When Pd2Au3 (Cmcm, No. 63) is calculated with r²SCAN, the imaginary part of the dielectric constant due to interband transitions at 0.5 eV is 68, the imaginary part of the dielectric constant due to interband transitions at 0.75 eV is 44, the imaginary part of the dielectric constant due to interband transitions at 1 eV is 36, the imaginary part of the dielectric constant due to interband transitions at 1.25 eV is 28, the imaginary part of the dielectric constant due to interband transitions at 1.5 eV is 23 and the imaginary part of the dielectric constant due to interband transitions at 2 eV is 18.